At the r²SCAN+D3(BJ) level, antimony on the germanium site in KGeCl3 in P21/m (1 in 6) shows a total spin moment ms of the cell of 1 μ_B and a maximum local spin moment of 0.256 μ_B.
At the r2SCAN level, a neutral aluminum-on-iron antisite defect in AlFeRuTa in F-43m (32-atom cell) (remark: doubtful: the moment doesn't fit the electron count, so bands are partly filled on this k-mesh) shows a total spin moment ms of the cell of 0.778 μ_B and a maximum local spin moment of 0.419 μ_B.
According to HISS, a neutral sulfur-on-tin antisite defect in SnVS4 in P2/c (24-atom cell) has a total spin moment ms of the cell of 4 μ_B and a maximum local spin moment of 1.727 μ_B.
According to PBEsol, boron on the germanium site in orthorhombic perovskite ZnGeO3 (1 in 8) has a total spin moment ms of the cell of 1 μ_B and a maximum local spin moment of 0.385 μ_B.
According to PBEsol, a neutral missing barium atom (9-fold site) in Ba3SeO6 in R-3 (30-atom cell) has a total spin moment ms of the cell of 1.996 μ_B and a maximum local spin moment of 0.226 μ_B.
At the r2SCAN level, a neutral Mn vacancy in HMnNiO3 in Cmc21 (24-atom cell) shows a total spin moment ms of the cell of 3 μ_B and a maximum local spin moment of 2.544 μ_B.
At the HSE03 level, antimony on the germanium site (5-fold site) in Cu3Na2Ge4O12 in P-1 (1 in 8) (remark: not the ground state; doubtful) shows a total spin moment ms of the cell of 3 μ_B and a maximum local spin moment of 0.743 μ_B.
According to LDA, a neutral missing gallium atom (site 2 of 2) in Al3Ga2In2P7 in R3m (42-atom cell) (remark: doubtful: the moment doesn't fit the electron count, so bands are partly filled on this k-mesh) has a total spin moment ms of the cell of 2.109 μ_B and a maximum local spin moment of 0.508 μ_B.
According to SCAN+rVV10, manganese on the scandium site in NiAs-type ScTe in P63/mmc (1 in 18) (remark: doubtful) has a total spin moment ms of the cell of 3.204 μ_B.
At the r2SCAN level, titanium on the indium site in thortveitite-type In2Si2O7 (1 in 8) shows a total spin moment ms of the cell of 1 μ_B and a maximum local spin moment of 0.763 μ_B.
According to AK13, titanium on the scandium site in delafossite CuScO2 in R-3m (1 in 13) has a total spin moment ms of the cell of 1 μ_B and a maximum local spin moment of 0.914 μ_B.
According to RS-DDH, titanium on the lead site in rock-salt PbSe (1 in 16) (remark: doubtful) has a total spin moment ms of the cell of 2 μ_B and a maximum local spin moment of 1.465 μ_B.
According to TM, a neutral hydrogen interstitial defect in ordered Ba0.5Sr0.5Al2O4 in Imm2 (28-atom cell) has a total spin moment ms of the cell of 0.958 μ_B and a maximum local spin moment of 0.124 μ_B.
At the TM level, gallium on the silicon site in MnCu2SiSe4 in Pmn21 (1 in 4) shows a total spin moment ms of the cell of 19 μ_B and a maximum local spin moment of 4.240 μ_B.
At the WC level, phosphorus on the sulfur site (site 5 of 6) in Zn2HgCd3S6 in P3m1 (1 in 18) (remark: doubtful) shows a total spin moment ms of the cell of 0.391 μ_B and a maximum local spin moment of 0.087 μ_B.
At the LDA+U level, chlorine on the fluorine site in VHfF6 in Fm-3m (16.7% Cl) shows a total spin moment ms of the cell of 3 μ_B and a maximum local spin moment of 2.247 μ_B.